Calculations on As2 Ga3 Li1 Te2 (space group #115) with r2SCAN with spin-orbit coupling yield a r2SCAN Rashba fraction of the CBM spin texture of 97 %, a r²SCAN single-axis weight of the spin polarisation at the bottom of the conduction band of 67 %, an overall proportion of CBM spin polarization along one axis from r2SCAN of 50 % and a valley splitting at the valence band maximum (r2SCAN) of 0.000 meV.

Calculations on YBi16Sc15O48 (yttrium bismuth scandium oxide) (space group #146) with r2SCAN with spin-orbit coupling yield a r2SCAN Rashba fraction of the CBM spin texture of 48 %, a r²SCAN single-axis weight of the spin polarisation at the bottom of the conduction band of 35 %, an overall proportion of CBM spin polarization along one axis from r2SCAN of 35 % and a valley splitting at the valence band maximum (r2SCAN) of 0.000 meV.